First-principles data

Co2SiSe4 (Pban)
functional: r2SCAN+rVV10
calculated direct band gap: 1.09 eV

Mn3GaO6 (Ia-3)
functional: r2SCAN+U
maximum atomic magnetic moment μ_max: 3.33 μB
volume magnetization μ0M: 0.00 T
energetic preference for ferromagnetism over the lowest-lying alternative ordering: -15 meV per magnetic atom

GdHfOs2 (Fm-3m)
functional: r2SCAN meta-GGA
B0: 184 GPa

Y2Ru3Al (P6_3/mmc)
functional: DFT (PBEsol)
remark: the magnetic order is undecided
maximum atomic magnetic moment μ_max: 0.38 μB
volume magnetization μ0M: 0.13 T
Fermi-level spin polarization magnitude: 19 %
energetic preference for ferromagnetism over the lowest-lying alternative ordering: 1 meV per magnetic atom

MgMnVTe3 (Amm2)
functional: r2SCAN meta-GGA
ρ: 5.75 g/cc
decomposition energy ΔEd (compound minus competing phases): 43 meV per atom
energy of cohesion: 3.45 eV/atom

NbCrB4 (Cmmm)
functional: r2SCAN meta-GGA
modulus of rigidity (G): 198 GPa
Young's modulus E: 478 GPa

K2RuInH6 (Fm-3m)
functional: r2SCAN meta-GGA
net spin moment: 0.00 μ_B/atom

Li3Mg2Sn (P63/mmc)
functional: DFT (PBE)
average volume per atom: 19.8 Å3/atom

rock-salt cobalt monoxide, double counting: following, kelvin: 600
functional: PBEsol+DMFT at 600 K
share of the density of states projected onto magnetic ions at the poorer gap edge in dynamical mean-field theory (0 if there is no gap or a wide band sets it): 0.0 %

Ca3Cu3ZnAl (Cmc2_1)
functional: r2SCAN meta-GGA
ρ: 4.02 g/cc
decomposition energy ΔEd (compound minus competing phases): 45 meV per atom
energy of cohesion: 3.06 eV/atom
N(EF): 0.59 per eV per atom

Rb2PdSe2 (Immm)
functional: r2SCAN+rVV10
ρ: 5.02 g/cc
decomposition energy ΔEd (compound minus competing phases): -53 meV per atom
energy of cohesion: 3.35 eV/atom

CsIrS2 (R-3m)
functional: HSE06 hybrid DFT
calculated direct band gap: 2.48 eV